DFT results

- Cu3Se2 [P-421m], (100) surface, 12.5 Å film: DFT (PBE) (remark: doubtful: it includes the strain energy of another functional's geometry) surface energy 1.09 J/m2
- (110)-oriented Heusler GeMnRh2 surface, film thickness 6.4 Å: r2SCAN meta-GGA (remark: doubtful: it includes the strain energy of another functional's geometry) surface energy 1.56 J/m2
- (110)-oriented AlGaN3Sc surface [I4mm, no. 107], film thickness 8.6 Å: vdW-DF (remark: doubtful: it includes the strain energy of another functional's geometry) surface energy 0.89 J/m2
- (10-10)-oriented AuCuSn2 surface [P-3m1, no. 164], film thickness 3.7 Å: PBE+D3 (remark: doubtful: it includes the strain energy of another functional's geometry) surface energy 0.88 J/m2
- (010)-oriented ordered In0.2Al0.8P0.6As0.4 surface [Cm, no. 8], film thickness 4.0 Å: PBE+D4 (remark: doubtful: it includes the strain energy of another functional's geometry) surface energy 0.82 J/m2
- (11-20)-oriented thallium indium disulfide-III surface, film thickness 3.8 Å: DFT (PBEsol) surface energy 0.24 J/m2
- RuRh [C2/m], (001) surface, 9.2 Å film: PET-MAD-S 1.6 (machine-learned potential) surface energy 2.70 J/m2
- (110)-oriented AuIn2 surface [Fm-3m, no. 225], film thickness 6.9 Å: PET-OMat-S (machine-learned potential) surface energy 0.50 J/m2
- (11-20)-oriented AlGaNP surface [R3m, no. 160], film thickness 5.1 Å: r2SCAN meta-GGA surface energy 0.79 J/m2
- (001)-oriented Si6Ta2W surface [C222, no. 21], film thickness 13.0 Å: DFT (PBEsol) surface energy 2.48 J/m2
- (11-20)-oriented ordered In0.5Al0.5P0.5As0.5 surface [R3m, no. 160], film thickness 4.1 Å: DFT (PBEsol) surface energy 0.58 J/m2
- (110)-oriented CHfN2Ti2 surface [I4/mmm, no. 139], film thickness 8.8 Å: DFT (PBE) (remark: doubtful: it includes the strain energy of another functional's geometry) surface energy 1.26 J/m2
- (11-20)-oriented AlBN2 surface [P3m1, no. 156], film thickness 8.6 Å: optB86b-vdW (remark: doubtful: it includes the strain energy of another functional's geometry) surface energy 1.25 J/m2
- tungsten digermanide (WGe2) [I4/mmm, no. 139], (110) slab, film thickness 7.0 Å: PET-MAD-S 1.6 (machine-learned potential) surface energy 1.57 J/m2
- potassium triselenide (K2Se3) [Cmc21, no. 36], (110) slab, film thickness 12.0 Å: DFT-LDA surface energy 0.30 J/m2
- MoP [P-6m2], (11-20) surface, 11.2 Å film: MACE-MPA-0 (machine-learned potential) surface energy 2.24 J/m2
- (100)-oriented InLaRh2Sb surface [I4mm, no. 107], film thickness 4.4 Å: PET-OMat-S (machine-learned potential) surface energy 0.75 J/m2
- (11-20)-oriented ordered Sn0.8Ge0.2Se0.2Te0.8 surface [R3m, no. 160], film thickness 8.7 Å: DFT (PBEsol) surface energy 0.31 J/m2
- (010)-oriented ordered Ga0.5Al0.5Sb surface [Pmc21, no. 26], film thickness 22.5 Å: DFT (PBEsol) surface energy 0.54 J/m2
- (11-20)-oriented ordered InP0.5Sb0.5 surface [P3m1, no. 156], film thickness 8.9 Å: PET-OMat-S+D3(BJ) (machine-learned potential) surface energy 0.49 J/m2
- (11-20)-oriented CoCuPt surface [P3m1, no. 156], film thickness 6.6 Å: DFT (PBEsol) surface energy 2.19 J/m2
- (001)-oriented Ge5MoSiW2 surface [C2, no. 5], film thickness 6.7 Å: DFT (PBE) (remark: doubtful: it includes the strain energy of another functional's geometry) surface energy 1.36 J/m2
- (11-20)-oriented Ga2GeTe surface [R3m, no. 160], film thickness 4.2 Å: MACE-MPA-0 (machine-learned potential) surface energy 0.40 J/m2
- (100)-oriented ordered GaP0.4As0.6 surface [Imm2, no. 44], film thickness 3.9 Å: r2SCAN meta-GGA surface energy 0.62 J/m2